{"compound": "KAgO2", "space_group": "No. 47", "system": "neutral missing Ag atom, 32-atom cell", "method": "r2SCAN+D3(BJ)-ATM", "net spin magnetic moment per cell [μ_B]": 3, "largest local magnetic moment (spin contribution) [μ_B]": 0.680}